Calculations on a Si dangling bond (backed by three O) with added SH near the interface of SiO2 on Si0.75Ge0.25(110) strained to Si (4.3 Å deep in a-SiO₂, measured from interface 2) with DFT (r2SCAN) (remark: one site in one model; shallow levels aren't counted; a lower structure may be missing) yield a stable charge state across the Si₀.₇₅Ge₀.₂₅ band gap of 0.00 e.
With HISS, we obtain for a regular Si atom (as a self-trapping site) near the interface of HfO2/SiO2 on Si0.75Ge0.25(001) strained to Si (in amorphous SiO₂, 2.4 Å from interface 1, where the upper (001) face of Si₀.₇₅Ge₀.₂₅ meets SiO₂, with 4 bonds to O) (remark: one site in one model; shallow levels aren't counted) a stable charge state across the Si₀.₇₅Ge₀.₂₅ band gap of 0.00 e.